First-principles data

According to HSE06 ΔSCF on r2SCAN geometries, the (B_C–Oᵢ) defect complex in 4H-silicon carbide (4H polytype, charge -1, on the C site with 4 Si at 1.89 Å, atom: Si with 1 B at 1.89 Å and 3 C at 1.90 Å, 1.9 Å from the defect) (remark: such values missed their lab check; the frozen core may make Si's shifts 10 to 20% too large) has a core-level Si 2p binding-energy shift (relative to the same site in the perfect crystal) of -1.28 eV and a core-level Si 2p binding-energy shift (relative to the mean over Si's sites in the perfect crystal) of -1.30 eV.
According to r²SCAN, molybdenum in Im-3m ([111] tensile test under a steady hydrostatic tensile preload of 2 GPa, otherwise free to deform, stress and strain zeroed after preloading) has a distance between the Mo-Mo neighbours that the load stretches most (at 0% tensile strain) of 2.736 Å, a distance between the Mo-Mo neighbours that the load stretches most (at 1% tensile strain) of 2.763 Å, a distance between the Mo-Mo neighbours that the load stretches most (at 2.5% tensile strain) of 2.804 Å, a distance between the Mo-Mo neighbours that the load stretches most (at 5% tensile strain) of 2.873 Å, a distance between the Mo-Mo neighbours that the load stretches most (at 7.5% tensile strain) of 2.941 Å and a distance between the Mo-Mo neighbours that the load stretches most (at 10% tensile strain) of 3.010 Å.
At the rev-vdW-DF2 on r2SCAN+rVV10 geometries level, the reaction Si-C + H2 → Si-H + H-C of one molecule with one Si-C bond in amorphous silicon oxycarbide with 9% C and no H (modelled as Si42C10O64) (at one 1.92 Å bond picked as typical, with the attacked Si bonded to 2 O and 2 C, and the leaving C to 4 Si at angles of 100°, 110° and 113° to the bond) (remark: the same calculation in r2SCAN+rVV10 missed its lab check on reaction energies; the glass is a bond-switching model) shows a reaction energy (from the free gas and the empty glass, negative if favourable) of 1.24 eV.
According to ωB97M-V/C-PCM//B3LYP-D4, the GeH(OH)₂-GeH₃ + F⁻ reaction in water (Ge-Ge cleavage, Ge cluster model) (associative attack at 1 molar etchant, with 3 more water molecules included explicitly) (remark: this method missed its lab check; ωB97M-V's barriers for Ge and SiGe are far above those from measured etch rates) has a Gibbs energy barrier at 25 °C (largest rise from the reactants or any minimum reached first) of 94.2 kJ/mol and a log10 of the Eyring rate per bond in s⁻¹ (25 °C, 1 mol/L of etchant) of -3.7.
At the RPBE level, the Σ53 (6-41)[11-2] symmetric tilt grain boundary in rock-salt TiN (remark: not checked against measurements) shows a grain boundary energy of 2.038 J/m².
At the r²SCAN level, the Rh adatom on the Rh/Si-terminated (101) surface of MnP-type RhSi (outermost atoms shifted to the lowest-energy configuration found without enlarging the as-cut cell) (remark: this method missed its lab check on pure metals' adatoms; uses lower magnetic states in which it wasn't relaxed) shows a migration barrier (along [010]) of 1.27 eV, an activation energy of diffusion, formation plus migration (along [010], stoichiometric crystal at 300 °C) of 2.45 eV, a migration barrier (across [010]) of 1.44 eV and an activation energy of diffusion, formation plus migration (across [010], stoichiometric crystal at 300 °C) of 2.63 eV.
According to HSE06 ΔSCF, an O atom (bonded to 2 Si at 1.61 to 1.63 Å with an angle of 143°; 4.8 Å from the defect's centre; 3.2 Å into the amorphous SiO2 from the interface at the Ga face (0001) of GaN) at an O vacancy (charge 0; 1.2 Å into the amorphous SiO2 from the interface at the Ga face (0001) of GaN) in a stack of SiO2 on the polar faces of GaN (remark: atoms' shifts narrowly missed their lab check; one small model of the interface) has a core-level O 1s binding-energy shift (relative to the mean line inside the amorphous SiO2 without the defect) of -0.18 eV.
At the r2SCAN+rVV10 level, the reaction Si-Si + HF → Si-F + H-Si of one molecule with one Si-Si bond in Si-rich hydrogenated amorphous silicon nitride (a-SiN:H, 13 at.% H, Si₅₂N₅₆H₁₆ supercell) (for a typical Si–Si bond of 2.34 Å, with 3 N and 1 Si neighbors on the attacked atom and 3 N and 1 Si on the leaving atom, whose other bonds make angles of 94°, 101° and 129° with this bond) (remark: this method missed its lab check on reaction energies; the glass is a bond-switching model; other bonds change too) shows a reaction energy (from the free gas and the empty glass, negative if favourable) of -0.57 eV.
According to RPBE, MeSH adsorbed on bare RuAl(110) (coverage 1.00 per nm², reacted: split into CH3S (on Ru) and H (on Ru), 1 S-H bond opened) (remark: the same calculation in r2SCAN+rVV10 missed its lab check; other products may be lower) has a reactive adsorption energy from the gas (negative if exothermic) of -2.00 eV.
According to transition-state theory on r2SCAN+rVV10, the reaction Zr(NMe2)4 → C8H23N4Zr* + H* (by C-H scission; Zr(NMe2)4 = tetrakis(dimethylamido)zirconium) at a full inhibitor layer of acetic acid (bound by AcOH → C2H3O2* + ½ H2; 6.7 per nm²), less one molecule per cell, on bare Cu(111) surface (10 Pa gas pressure, 1.48 nm² cell) (remark: not checked against measurements; an unconfirmed saddle; assumes that the H is carried off; the inhibitors move aside, over an unknown barrier; with estimated vibrations) has a log10 of the net rate per site in s⁻¹, ignoring competing reactions (150 °C) of 1.0, a log10 of the net rate per site in s⁻¹, ignoring competing reactions (250 °C) of 0.0 and a log10 of the net rate per site in s⁻¹, ignoring competing reactions (350 °C) of -0.7.
At the HSE06-D3(BJ)//r2SCAN+rVV10 level, the etch step CH2F2(g) → CH2F (on 1 O) + F (on 1 Al) (CH2F2 breaking its C-F bond) on adsorbate-free α-Al₂O₃(0001) (periodic slab with a lateral area of 1.37 nm²) (remark: not checked against measurements) shows an activation barrier (from the adsorbed state) of 0.91 eV, a transition-state energy (relative to the separated reactants) of 0.06 eV and a reverse barrier of 2.07 eV.
According to rev-vdW-DF2, adsorbed CH₃CH₂CH on Co/Si-terminated CoSi(100) has a shortest bond from adsorbate C to surface Si of 1.86 Å, a shortest bond from adsorbate C to surface Co of 2.02 Å, a shortest bond from adsorbate H to surface Co of 1.70 Å, a longest C-H bond length within the adsorbate of 1.21 Å and a longest C-C bond length within the adsorbate of 1.53 Å.